The (11-20) surface of Pb2SnSSe2 [P-3m1] (6.3 Å film) was studied in r²SCAN, where its E_vac − E_F equals 4.0 eV.
Within HISS, the (100) face of AgSnBi [I4mm] (5.0 Å thin film) (remark: doubtful: it includes the strain energy of another functional's geometry) is found to have a surface formation energy of 0.4 J/m².
The Hg_Zn defect (site 2 of 2) in Ba2Zn2PAsO [Cm] (site fraction 1/8) was studied in HSE, where its calculated maximum gap around the Fermi energy equals 1.459 eV and its calculated energy gap between occupied and unoccupied states equals 1.459 eV.
Within MACE-MPA-0 (machine-learned potential), AlCoNiCu [Pmmm] is found to have a mean atomic volume of 12 Å3/atom.
Within HISS+SOC, a thin film exposing the (10-10) face of Pd2AuCuSn4 (about 11 Å thick, with antimony in place of the outermost tin) is found to have a calculated bandgap of 0.0 eV.
The (100) face of Ru5Ir4 [I4/mmm] (16.1 Å thin film) was studied in PET-MAD-S 1.6 (machine-learned potential), where its surface formation energy equals 3.1 J/m².
Within HSE, Sb substituting for Sn in GeSi2C2Sn [P63mc] (1 in 8) is found to have a ΔE_sub of 1.9 eV.
The (11-20) face of iridium monoboride [P-6m2] (13.6 Å thin film) was studied in optB86b-vdW, where its calculated bandgap equals 0.0 eV.
A neutral Cs-on-Rb antisite in CsRbHgSn [Amm2] (32-atom cell) was studied in r²SCAN, where its average outward movement of the atoms coordinating the defect site equals 0.024 angstrom and its displacement d_max of the most displaced host atom equals 0.149 angstrom.
Within TM, a neutral La interstitial in La2Co2Si [R-3m] (35-atom cell, from the pure elements) (remark: doubtful: it includes the strain energy of another functional's geometry) is found to have an E_form of 1.0 eV.
The Mo_V defect in KVCl6 [F-43m] (site fraction 1/4) was studied in B1WC, where its total magnetization of the cell equals 1 Bohr magnetons and its largest atomic spin magnetic moment equals 0.736 Bohr magnetons.
The Na_Ca defect in calcium metagermanate perovskite [Pnma] (site fraction 1/8) was studied in HSE, where its calculated maximum gap around the Fermi energy equals 3.751 eV and its calculated energy gap between occupied and unoccupied states equals 0.000 eV.
The (10-10) face of baria [P63/mmc] (11.7 Å thin film) was studied in vdW-DF2 (remark: doubtful: it includes the strain energy of another functional's geometry), where its surface formation energy equals 0.5 J/m².
In3GaTeSe3 [Pm] was studied in rev-vdW-DF2, where its formation energy from the elements equals -0.4 eV/atom.
The (110) face of Al2PAs [I-42d] (5.9 Å thin film) was studied in HSE, where its average nearest-neighbour interatomic distance equals 2.362 angstrom, its slab thickness between the outermost nuclei equals 4.450 angstrom and its smallest interatomic separation equals 2.315 angstrom.
The Zn_Tl defect (site 2 of 2) in NaTl3Cu4Te2O12 [C2/m] (site fraction 1/6) was studied in GGA-PBEsol (remark: not the ground state), where its total magnetization of the cell equals 7 Bohr magnetons and its largest atomic spin magnetic moment equals 0.552 Bohr magnetons.